Within HSE06, Ru2RhAgAl6 (Amm2) is found to have an enthalpy of formation of -0.73 eV per atom.
Sr2CdZnO2S2 (P3m1) was studied in PBEsol, where its enthalpy of formation equals -1.81 eV per atom.
intermetallic Mo2RhNi8 (C2/m) was studied in MACE-MPA-0 (machine-learned potential), where its enthalpy of formation equals -0.07 eV per atom.
Within PBEsol, intermetallic FePt2Ni (I4/mmm) is found to have an enthalpy of formation of -0.19 eV per atom.
titanium molybdenum silicide (Ti3MoSi2) (Fmm2) was studied in TM (remark: doubtful: it includes the strain energy of another functional's geometry), where its enthalpy of formation equals -0.75 eV per atom.
Within HSE06, CaCoS2O8 (C2/m) is found to have an enthalpy of formation of -1.99 eV per atom.
Within optB88-vdW, magnesium mercury oxide (Mg5HgO6) (C2/m) (remark: doubtful: it includes the strain energy of another functional's geometry) is found to have an enthalpy of formation of -2.58 eV per atom.
Within r2SCAN, intermetallic NiAgIn4 (P4/mmm) is found to have an enthalpy of formation of -0.12 eV per atom.
Within r2SCAN, Sn4Ge2STe5 (P3m1) is found to have an enthalpy of formation of -0.19 eV per atom.
palladium(II) selenide (R-3m) was studied in rVV10, where its enthalpy of formation equals -0.19 eV per atom.
Sn3Ge2Si7 (P3m1) was studied in PET-OMat-S (machine-learned potential), where its enthalpy of formation equals 0.13 eV per atom.
Within PBEsol, intermetallic MoRhCoCu (F-43m) (remark: not the ground state) is found to have an enthalpy of formation of 0.10 eV per atom.